bare Rh(111), surface Rh atom (bonded to 9 Rh, and to Ge of the adsorbate; level with the adsorbate-free surface's top heavy atom) beside reacted GeCl4 (split into Ge (on Rh) and 4 × Cl (on Rh)), coverage 1.01 per nm² / r²SCAN ΔSCF on r²SCAN+rVV10 geometries (remark: its lab check passed, but had no case like this; other products may be lower) / Rh 3d5/2 core-electron binding energy (CEBE) from E_F on a scale anchored to one measured line: 306.87 eV / Rh 3d5/2 BE shift from the substrate signal: -0.34 eV / Rh 3d5/2 CLS in the initial-state approximation, relative to the substrate peak: -0.53 eV / ΔBE_final(Rh 3d5/2) vs. substrate peak: 0.19 eV